{"compound": "AcBi3S6", "space_group": "P21/m", "system": "Eu on Bi's site, site 2e at 0.81 0.25 0.52", "method": "r2SCAN+rVV10 with HSE06 band edges", "emission FWHM at room temperature for hole capture in charge state -1 [eV]": 0.25}
{"compound": "(0001) S2 Tb1 Tl1 surface", "space_group": "#166", "system": "outermost layer a half-occupied layer of Tl, subsurface S, from the bulk band edges", "method": "HSE06", "remark": "4f levels left out", "E_vac − E_CBM [eV]": 2.0}
{"compound": "(111) MgH4C4O6 surface", "space_group": "#15", "system": "outermost layer a half-occupied layer of H, subsurface O", "method": "r2SCAN", "E_surf [J/m^2]": 0.3}
{"compound": "(01-15) Hf2 N2 Zr1 surface", "space_group": "#166", "system": "outermost layer Hf, subsurface N", "method": "r2SCAN", "E_vac − EF [eV]": 3.3}
{"compound": "(001) trirutile Fe2TeO6 surface", "system": "outermost layer FeO2, subsurface TeO2", "method": "r2SCAN+U", "outward relaxation of surface O atoms relative to the slab center [Å]": 0.00, "outward relaxation of surface Fe atoms relative to the slab center [Å]": -0.23}
{"compound": "WS2", "space_group": "P-6m2", "system": "W on S's site, site 2h at 1/3 2/3 0.08", "method": "HSE06", "remark": "further charges may be stable", "(0/+) donor level above the valence band [eV]": 0.79, "(0/+) donor level below the conduction band [eV]": 0.90}
{"compound": "Ge3 Si13", "space_group": "#1", "system": "vacant Si site, 1a site at (0.5, 0.56, 0.81)", "method": "r2SCAN with HSE06 band edges", "remark": "further charges may be stable", "emission FWHM at room temperature for hole capture in charge state -1 [eV]": 0.26}
{"compound": "WZ InP", "system": "Si substitutional on P, in the growth environment that most promotes this defect", "method": "r2SCAN+rVV10 with HSE06 band edges", "midgap formation energy [eV]": 0.97}
{"compound": "Ca5 S4 Se1", "space_group": "#12", "system": "Cl substitutional on S, atomic position 4i: 0.4, 0, 0.1", "method": "r2SCAN with HSE06 band edges", "(0/+) donor level above the valence band [eV]": 3.18, "(0/+) donor level below the conduction band [eV]": 0.05}
{"compound": "Ga2 O6 Ti7", "space_group": "#12", "system": "dilute N substitutional on O", "method": "r2SCAN", "dissolution energy at saturation [eV]": 0.51, "volume change of the host lattice [Å³ per solute atom]": 1.0}
{"compound": "rutile TiO2", "space_group": "P42/mnm", "system": "F on O's site next to a vacancy of O", "method": "HSE06", "remark": "sensitive to the host's soft mode", "complex binding energy for F_O⁰ + Va_O⁺ → (F_O–Va_O)⁺ (energy released on pairing) [eV]": -0.11, "complex binding energy for F_O⁰ + Va_O⁰ → (F_O–Va_O)⁰ (energy released on pairing) [eV]": -0.11}
{"compound": "Cu1 S3 Sc1 Sr1", "space_group": "#63", "system": "vacant S site, Wyckoff position 8f (0, 0.37, 0.56)", "method": "HSE06", "remark": "further charges may be stable", "(+/2+) double donor level above the valence band [eV]": 1.06, "(+/2+) double donor level below the conduction band [eV]": 0.83, "(0/+) donor level above the valence band [eV]": 1.27, "(0/+) donor level below the conduction band [eV]": 0.62}
{"compound": "CuGaxB1−xSe2 (x = 0.875)", "space_group": "#122", "system": "substitutionally disordered alloy", "method": "r2SCAN", "average Ga–Se bond length [Å]": 2.43, "average B–Se bond length [Å]": 2.13}
{"compound": "(11-20) Mg1 O2 Zn1 surface", "space_group": "#156", "system": "outermost layer Mg1 O2 Zn1, subsurface Mg1 O2 Zn1, from the bulk band edges", "method": "HSE06", "E_vac − E_CBM [eV]": 2.7}
{"compound": "Al2 C1 Nb3", "space_group": "#213", "system": "Ta as a dilute alloying solute", "method": "r2SCAN", "remark": "it replaces Nb; with a chemical potential of -0.46 eV for the replaced atom", "dissolution energy from the elemental solute [eV]": -0.41}
{"compound": "Ac1 Cl3", "space_group": "#176", "system": "Se substitutional on Cl", "method": "r2SCAN+rVV10 with HSE06 band edges", "remark": "further charges may be stable", "FWHM at room temperature of the luminescence from electron capture by a centre of charge 0 [eV]": 0.52}
{"compound": "(001) As2 F12 Pd1 surface", "space_group": "#2", "system": "outermost layer F, subsurface F, F and As, from the bulk band edges", "method": "r2SCAN+rVV10", "E_vac − E_CBM [eV]": 7.5}
{"compound": "chalcopyrite CuAlSe2", "system": "interstitial H atom, in the growth environment that most promotes this defect", "method": "r2SCAN with HSE06 band edges", "midgap formation energy [eV]": 1.80}
{"compound": "Cu2HfTe2S", "space_group": "C2/m", "system": "Cu on Hf's site, in the growth that favours it most", "method": "r2SCAN with HSE06 band edges", "remark": "further charges may be stable", "E_form at the VBM (q = 0) [eV]": 1.65, "E_form at the VBM (q = -1) [eV]": 1.66, "E_form at the VBM (q = -2) [eV]": 1.82, "E_form at the VBM (q = -3) [eV]": 2.51}
{"compound": "Sr3In2P4", "space_group": "Pnnm", "system": "(110) surface, ending in P over In, Sr and P, from the bulk band edges", "method": "HSE06", "E_vac − E_CBM [eV]": 3.2}
{"compound": "Ru0.25Re0.75", "space_group": "P63/mmc", "system": "random alloy", "method": "r2SCAN", "formation energy from the elements [eV per atom]": 0.0}
{"compound": "(001) In1 Ni2 Sb1 Zr2 surface", "space_group": "#122", "system": "outermost layer a half-occupied layer of Ni, subsurface Zr2InSb, from the bulk band edges", "method": "r2SCAN", "E_vac − E_CBM [eV]": 3.8}
{"compound": "LuNi2 Laves phase", "space_group": "Fd-3m", "system": "neutral Ni vacancy, Ni-rich", "method": "r2SCAN", "ΔEf without atomic relaxation [eV]": 2.31, "total moment difference (final − initial) [μB]": 0.0}
{"compound": "(001) Li1 Mn1 O4 P1 surface", "space_group": "#63", "system": "outermost layer a half-occupied layer of Mn, subsurface O, from the bulk band edges", "method": "r2SCAN+U", "IP [eV]": 5.7}